1. antiperovskite CInY₃: DFT (PBEsol) G_VRH 67.37 GPa, VRH Young's modulus 159.4 GPa, elastic stiffness c11 180.9 GPa, elastic stiffness c12 35.13 GPa, elastic stiffness c44 63.94 GPa, ν (Hill average) 0.183
2. Ni5GeSn (space group P4/mmm): PET-OMat-S (machine-learned potential) G_VRH 57.78 GPa, VRH Young's modulus 153.6 GPa, elastic stiffness c11 193.9 GPa, elastic stiffness c12 113.5 GPa, elastic stiffness c13 133.2 GPa, elastic stiffness c33 207.3 GPa
3. tetragonal Ga₅IrY (space group P4/mmm, No. 123): MACE-MPA-0 (machine-learned potential) G_VRH 48.62 GPa, VRH Young's modulus 122.4 GPa, elastic stiffness c11 162.6 GPa, elastic stiffness c12 31.28 GPa, elastic stiffness c13 59.42 GPa, elastic stiffness c33 135.9 GPa
4. tetragonal PbSi₆Sn (space group P4̄2m, No. 111): r2SCAN meta-GGA G_VRH 48.46 GPa, VRH Young's modulus 119.4 GPa, elastic stiffness c11 121.2 GPa, elastic stiffness c12 51.44 GPa, elastic stiffness c13 49.51 GPa, elastic stiffness c33 125.0 GPa
5. In4GaNAs4 (space group I-4): PET-OMAD-S (machine-learned potential) G_VRH 30.16 GPa, VRH Young's modulus 78.36 GPa, elastic stiffness c11 99.43 GPa, elastic stiffness c12 43.46 GPa, elastic stiffness c13 52.04 GPa, elastic stiffness c33 91.29 GPa
6. Ag2CdO4 (space group I41/a): DFT (PBEsol) G_VRH 43.44 GPa, VRH Young's modulus 116.2 GPa, elastic stiffness c11 179.5 GPa, elastic stiffness c12 84.69 GPa, elastic stiffness c13 86.69 GPa
7. monoclinic N₂Na₂Si (space group C2/m, No. 12): DFT (PBEsol) (remark: doubtful: it relaxed to a cell whose proportions differ from the given one's by over 8%) G_VRH 12.49 GPa, VRH Young's modulus 34.13 GPa, ν (Hill average) 0.366
8. PdCuZn2 (space group Pmmn): PET-OMat-S (machine-learned potential) G_VRH 31.30 GPa, VRH Young's modulus 86.56 GPa, ν (Hill average) 0.383, longitudinal acoustic velocity (polycrystalline average) 4.269 km s⁻¹, transverse elastic wave velocity in the polycrystal 1.861 km s⁻¹, Debye temperature from elastic constants 260.8 K
9. rhombohedral Hg₄Se₂Te₅Zn₃ (space group R3m, No. 160): DFT (PBEsol) G_VRH 16.73 GPa, VRH Young's modulus 44.85 GPa, elastic stiffness c11 70.45 GPa, elastic stiffness c12 34.26 GPa, elastic stiffness c13 32.16 GPa, elastic stiffness c33 84.15 GPa
10. cubic CrHf₂Pd (space group Fm3̄m, No. 225): PET-OMat-S (machine-learned potential) G_VRH 47.31 GPa, VRH Young's modulus 128.6 GPa, elastic stiffness c11 211.1 GPa, elastic stiffness c12 122.0 GPa, elastic stiffness c44 49.21 GPa, ν (Hill average) 0.359
11. RbCdPBr3Cl3 (space group P1): DFT (PBEsol) G_VRH 2.35 GPa, VRH Young's modulus 5.91 GPa, ν (Hill average) 0.257, longitudinal acoustic velocity (polycrystalline average) 1.500 km s⁻¹, transverse elastic wave velocity in the polycrystal 0.858 km s⁻¹
12. monoclinic ordered Ga₀.₅Al₀.₅As₀.₂₅Sb₀.₇₅ (space group Cm, No. 8): PET-OMat-S (machine-learned potential) G_VRH 30.36 GPa, VRH Young's modulus 75.63 GPa, ν (Hill average) 0.245, calculated Vickers hardness (empirical relation) 4.585 GPa, longitudinal acoustic velocity (polycrystalline average) 4.410 km s⁻¹, transverse elastic wave velocity in the polycrystal 2.562 km s⁻¹
13. Na2Ag2Br3I (space group C2): PET-OMat-S (machine-learned potential) G_VRH 3.27 GPa, VRH Young's modulus 9.23 GPa, max. Γ phonon freq. (computed cell) 167.1 cm^-1, Ag₄Br₃I–Na₄Br₃I mixing energy (I4̄2m endmembers as reference) -3.392 meV/atom, ν (Hill average) 0.413, longitudinal acoustic velocity (polycrystalline average) 2.441 km s⁻¹
14. SrSnS2 (space group P21/m): PET-OMAD-S (machine-learned potential) G_VRH 22.54 GPa, VRH Young's modulus 58.13 GPa, ν (Hill average) 0.289, longitudinal acoustic velocity (polycrystalline average) 4.153 km s⁻¹, transverse elastic wave velocity in the polycrystal 2.261 km s⁻¹, Debye temperature from elastic constants 255.2 K
15. tetragonal Cs₂NaNbSe₄ (space group I4̄2m, No. 121): SevenNet-0 (machine-learned potential) G_VRH 5.39 GPa, VRH Young's modulus 14.40 GPa, elastic stiffness c11 27.20 GPa, elastic stiffness c12 8.80 GPa, elastic stiffness c13 7.04 GPa, elastic stiffness c33 30.42 GPa
16. trigonal Cl₂Mg₂Se (space group P3̄m1, No. 164): rev-vdW-DF2 G_VRH 16.99 GPa, VRH Young's modulus 42.84 GPa, elastic stiffness c11 87.88 GPa, elastic stiffness c12 22.41 GPa, elastic stiffness c13 11.25 GPa
17. antifluorite Na2Se (space group Fm-3m): DFT (PBEsol) G_VRH 15.32 GPa, VRH Young's modulus 38.35 GPa, elastic stiffness c11 45.79 GPa, elastic stiffness c12 15.62 GPa, elastic stiffness c44 15.49 GPa, max. Γ phonon freq. (computed cell) 226.6 cm^-1
18. trigonal Ca₂Cu₃ (space group P3̄m1, No. 164): PET-MAD-S 1.6 (machine-learned potential) G_VRH 19.41 GPa, VRH Young's modulus 49.86 GPa, elastic stiffness c11 94.62 GPa, elastic stiffness c12 42.41 GPa, elastic stiffness c13 11.05 GPa, elastic stiffness c33 54.14 GPa
19. cubic ordered SrBr₁.₇₅Cl₀.₂₅ (space group P4̄3m, No. 215): PET-OMAD-S (machine-learned potential) G_VRH 10.30 GPa, VRH Young's modulus 27.90 GPa, max. Γ phonon freq. (computed cell) 139.5 cm^-1, SrCl₂–SrBr₂ mixing energy (Fm3̄m endmembers as reference) 5.844 meV/atom, ν (Hill average) 0.354, longitudinal acoustic velocity (polycrystalline average) 3.332 km s⁻¹
20. Ag6TeO6 (space group R-3): DFT (PBEsol) G_VRH 16.86 GPa, VRH Young's modulus 46.74 GPa, elastic stiffness c11 101.7 GPa, elastic stiffness c12 49.84 GPa, elastic stiffness c13 62.12 GPa, elastic stiffness c33 71.79 GPa
21. orthorhombic Co₆GaSc₃Ti₂ (space group Immm, No. 71): PET-OMat-S (machine-learned potential) G_VRH 55.09 GPa, VRH Young's modulus 145.9 GPa, max. Γ phonon freq. (computed cell) 312.0 cm^-1, ScTiCo₂–ScGaCo₂ mixing energy (Fm3̄m endmembers as reference) -9.024 meV/atom, ν (Hill average) 0.324, longitudinal acoustic velocity (polycrystalline average) 5.700 km s⁻¹
22. monoclinic ordered Sr₂.₅Ca₀.₅Ag₂In (space group C2/m, No. 12): PET-OMat-S (machine-learned potential) G_VRH 14.90 GPa, VRH Young's modulus 38.21 GPa, ν (Hill average) 0.282, longitudinal acoustic velocity (polycrystalline average) 3.096 km s⁻¹, transverse elastic wave velocity in the polycrystal 1.706 km s⁻¹, Debye temperature from elastic constants 180.6 K
23. orthorhombic MoNiPtTi (space group Pmmm, No. 47): PET-OMat-S (machine-learned potential) G_VRH 84.99 GPa, VRH Young's modulus 222.8 GPa, ν (Hill average) 0.311, longitudinal acoustic velocity (polycrystalline average) 5.178 km s⁻¹, transverse elastic wave velocity in the polycrystal 2.712 km s⁻¹, Debye temperature from elastic constants 372.2 K
24. InAlB2N4 (space group I-42m): PET-OMAD-S (machine-learned potential) G_VRH 141.8 GPa, VRH Young's modulus 353.3 GPa, elastic stiffness c11 346.3 GPa, elastic stiffness c12 169.1 GPa, elastic stiffness c13 152.6 GPa, elastic stiffness c33 452.5 GPa